orthorhombic SrAgGa2Sn (Imm2, orthorhombic) by r2SCAN -> plasma frequency ωp 4.33 eV, root-mean-square Fermi velocity 8.45 ×10⁵ m/s, bulk resistivity × electron mean free path 22.8 ×10⁻¹⁶ Ω m², plasma frequency along the direction where it is lowest 3.44 eV, highest plasma frequency ωp in any direction 4.84 eV, ρλ along the most favorable axis 19.3 ×10⁻¹⁶ Ω m²
SrYAl (Cmcm) by r2SCAN -> plasma frequency ωp 2.66 eV, root-mean-square Fermi velocity 3.65 ×10⁵ m/s, bulk resistivity × electron mean free path 27.9 ×10⁻¹⁶ Ω m², plasma frequency along the direction where it is lowest 1.22 eV, highest plasma frequency ωp in any direction 3.33 eV, ρλ along the most favorable axis 17.5 ×10⁻¹⁶ Ω m²
monoclinic AgBiSn2Se4 (P2/m, monoclinic) by r2SCAN+rVV10 -> plasma frequency ωp 1.38 eV, root-mean-square Fermi velocity 4.72 ×10⁵ m/s, bulk resistivity × electron mean free path 135 ×10⁻¹⁶ Ω m², plasma frequency along the direction where it is lowest 1.11 eV, highest plasma frequency ωp in any direction 1.61 eV, ρλ along the most favorable axis 109 ×10⁻¹⁶ Ω m²
tetragonal BaRh4As2 (P42/mnm, tetragonal) by r2SCAN -> plasma frequency ωp 3.53 eV, root-mean-square Fermi velocity 3.57 ×10⁵ m/s, bulk resistivity × electron mean free path 14.7 ×10⁻¹⁶ Ω m², plasma frequency along the direction where it is lowest 2.47 eV, highest plasma frequency ωp in any direction 5.02 eV, ρλ along the most favorable axis 7.27 ×10⁻¹⁶ Ω m²
cubic LaYCuAg (F-43m, cubic) by r2SCAN -> plasma frequency ωp 4.54 eV, root-mean-square Fermi velocity 5.55 ×10⁵ m/s, bulk resistivity × electron mean free path 13.9 ×10⁻¹⁶ Ω m²
tetragonal ordered Ni3Sn0.75Si0.25 (P4/mmm, tetragonal) by r2SCAN -> plasma frequency ωp 1.78 eV, root-mean-square Fermi velocity 1.97 ×10⁵ m/s, bulk resistivity × electron mean free path 37.0 ×10⁻¹⁶ Ω m², plasma frequency along the direction where it is lowest 1.44 eV, highest plasma frequency ωp in any direction 1.93 eV, ρλ along the most favorable axis 30.2 ×10⁻¹⁶ Ω m²
MgAuBi (F-43m) by r2SCAN+rVV10 -> plasma frequency ωp 4.21 eV, root-mean-square Fermi velocity 9.19 ×10⁵ m/s, bulk resistivity × electron mean free path 26.5 ×10⁻¹⁶ Ω m²
monoclinic BaAuZn11 (C2/m, monoclinic) by r2SCAN -> plasma frequency ωp 5.18 eV, root-mean-square Fermi velocity 7.36 ×10⁵ m/s, bulk resistivity × electron mean free path 14.7 ×10⁻¹⁶ Ω m², plasma frequency along the direction where it is lowest 4.08 eV, highest plasma frequency ωp in any direction 6.30 eV, ρλ along the most favorable axis 11.0 ×10⁻¹⁶ Ω m²
rhombohedral Ba3Mg2In7 (R-3m, rhombohedral) by r2SCAN -> plasma frequency ωp 4.28 eV, root-mean-square Fermi velocity 7.13 ×10⁵ m/s, bulk resistivity × electron mean free path 20.1 ×10⁻¹⁶ Ω m², plasma frequency along the direction where it is lowest 3.77 eV, highest plasma frequency ωp in any direction 4.51 eV, ρλ along the most favorable axis 17.9 ×10⁻¹⁶ Ω m²
orthorhombic Cr2Rh5Ge (Pbam, orthorhombic) by r2SCAN -> plasma frequency ωp 3.10 eV, root-mean-square Fermi velocity 2.49 ×10⁵ m/s, bulk resistivity × electron mean free path 14.2 ×10⁻¹⁶ Ω m², plasma frequency along the direction where it is lowest 2.33 eV, highest plasma frequency ωp in any direction 3.90 eV, ρλ along the most favorable axis 9.60 ×10⁻¹⁶ Ω m²
Rh2AuSn4 (R-3m) by r2SCAN -> plasma frequency ωp 5.84 eV, root-mean-square Fermi velocity 8.64 ×10⁵ m/s, bulk resistivity × electron mean free path 12.7 ×10⁻¹⁶ Ω m², plasma frequency along the direction where it is lowest 4.22 eV, highest plasma frequency ωp in any direction 6.50 eV, ρλ along the most favorable axis 10.2 ×10⁻¹⁶ Ω m²
rhombohedral Y8GeTe3S3 (R-3m, rhombohedral) by r2SCAN+rVV10 -> plasma frequency ωp 2.20 eV, root-mean-square Fermi velocity 3.52 ×10⁵ m/s, bulk resistivity × electron mean free path 39.7 ×10⁻¹⁶ Ω m², plasma frequency along the direction where it is lowest 1.52 eV, highest plasma frequency ωp in any direction 2.47 eV, ρλ along the most favorable axis 32.0 ×10⁻¹⁶ Ω m²
tetragonal VCoNiZn (P4mm, tetragonal) by r2SCAN -> plasma frequency ωp 3.84 eV, root-mean-square Fermi velocity 3.09 ×10⁵ m/s, bulk resistivity × electron mean free path 12.1 ×10⁻¹⁶ Ω m², plasma frequency along the direction where it is lowest 3.55 eV, highest plasma frequency ωp in any direction 3.98 eV, ρλ along the most favorable axis 10.2 ×10⁻¹⁶ Ω m²
monoclinic VNi4P16 (C2/c, monoclinic) by r2SCAN -> plasma frequency ωp 1.68 eV, root-mean-square Fermi velocity 2.32 ×10⁵ m/s, bulk resistivity × electron mean free path 44.2 ×10⁻¹⁶ Ω m², plasma frequency along the direction where it is lowest 1.20 eV, highest plasma frequency ωp in any direction 2.01 eV, ρλ along the most favorable axis 33.6 ×10⁻¹⁶ Ω m²
tetragonal LaYNb (P4/nmm, tetragonal) by r2SCAN -> plasma frequency ωp 3.32 eV, root-mean-square Fermi velocity 3.37 ×10⁵ m/s, bulk resistivity × electron mean free path 16.6 ×10⁻¹⁶ Ω m², plasma frequency along the direction where it is lowest 2.51 eV, highest plasma frequency ωp in any direction 3.66 eV, ρλ along the most favorable axis 13.9 ×10⁻¹⁶ Ω m²
monoclinic Ba4RhIn (C2/c, monoclinic) by r2SCAN -> plasma frequency ωp 1.77 eV, root-mean-square Fermi velocity 3.04 ×10⁵ m/s, bulk resistivity × electron mean free path 53.7 ×10⁻¹⁶ Ω m², plasma frequency along the direction where it is lowest 1.26 eV, highest plasma frequency ωp in any direction 2.43 eV, ρλ along the most favorable axis 33.7 ×10⁻¹⁶ Ω m²
SrBi3 (Immm) by r2SCAN+rVV10 -> plasma frequency ωp 5.29 eV, root-mean-square Fermi velocity 8.46 ×10⁵ m/s, bulk resistivity × electron mean free path 15.9 ×10⁻¹⁶ Ω m², plasma frequency along the direction where it is lowest 3.29 eV, highest plasma frequency ωp in any direction 6.67 eV, ρλ along the most favorable axis 10.1 ×10⁻¹⁶ Ω m²
tetragonal NaAg2US4 (I-4m2, tetragonal) by r2SCAN -> plasma frequency ωp 0.55 eV, root-mean-square Fermi velocity 1.92 ×10⁵ m/s, bulk resistivity × electron mean free path 390 ×10⁻¹⁶ Ω m², plasma frequency along the direction where it is lowest 0.02 eV, highest plasma frequency ωp in any direction 0.68 eV, ρλ along the most favorable axis 260 ×10⁻¹⁶ Ω m²
cubic NbFe4Au (F-43m, cubic) by r2SCAN -> plasma frequency ωp 3.50 eV, root-mean-square Fermi velocity 2.63 ×10⁵ m/s, bulk resistivity × electron mean free path 12.4 ×10⁻¹⁶ Ω m², degree of transport spin polarisation 23 %
monoclinic La4AuAsS2 (P2/m, monoclinic) by r2SCAN+rVV10 -> plasma frequency ωp 2.29 eV, root-mean-square Fermi velocity 2.87 ×10⁵ m/s, bulk resistivity × electron mean free path 28.6 ×10⁻¹⁶ Ω m², plasma frequency along the direction where it is lowest 1.98 eV, highest plasma frequency ωp in any direction 2.60 eV, ρλ along the most favorable axis 22.0 ×10⁻¹⁶ Ω m²
tetragonal SmRuGe (P4/nmm, tetragonal) by r2SCAN -> plasma frequency ωp 3.17 eV, root-mean-square Fermi velocity 3.37 ×10⁵ m/s, bulk resistivity × electron mean free path 16.9 ×10⁻¹⁶ Ω m², plasma frequency along the direction where it is lowest 3.16 eV, highest plasma frequency ωp in any direction 3.20 eV, ρλ along the most favorable axis 16.6 ×10⁻¹⁶ Ω m²
tetragonal BaScSb (I4/mmm, tetragonal) by r2SCAN+rVV10 -> plasma frequency ωp 1.77 eV, root-mean-square Fermi velocity 2.48 ×10⁵ m/s, bulk resistivity × electron mean free path 42.7 ×10⁻¹⁶ Ω m², plasma frequency along the direction where it is lowest 0.75 eV, highest plasma frequency ωp in any direction 2.10 eV, ρλ along the most favorable axis 31.0 ×10⁻¹⁶ Ω m²
tetragonal YSnGe2 (P4/mmm, tetragonal) by r2SCAN -> plasma frequency ωp 7.51 eV, root-mean-square Fermi velocity 10.1 ×10⁵ m/s, bulk resistivity × electron mean free path 9.34 ×10⁻¹⁶ Ω m², plasma frequency along the direction where it is lowest 7.15 eV, highest plasma frequency ωp in any direction 7.68 eV, ρλ along the most favorable axis 8.85 ×10⁻¹⁶ Ω m²
rhombohedral Ti8C3ON3 (R-3m, rhombohedral) by r2SCAN -> plasma frequency ωp 3.87 eV, root-mean-square Fermi velocity 3.13 ×10⁵ m/s, bulk resistivity × electron mean free path 11.5 ×10⁻¹⁶ Ω m², plasma frequency along the direction where it is lowest 3.68 eV, highest plasma frequency ωp in any direction 3.96 eV, ρλ along the most favorable axis 11.1 ×10⁻¹⁶ Ω m²